Computed values

At the LAK on r2SCAN geometries level, an O atom (bonded to 2 Ga and 1 Zn; 2.84 Å from the defect) at an O vacancy holding one H (charge -1; as H on metal; the missing O was bonded to 2 In and 1 Ga; nearest metals Ga at 1.9 Å, In at 2.0 Å, In at 3.1 Å, Zn at 3.1 Å and In at 3.8 Å) in low-density a-InGaZnO4 (ρ = 4.75 g/cm³) (remark: such values missed their lab check; a learned potential made the glass; it may ionize in a larger cell; metals trap two of the electrons, and in HSE06 such forms are almost never as stable as charge +1) shows an oxygen-17 quadrupolar coupling C_Q of 4.69 MHz.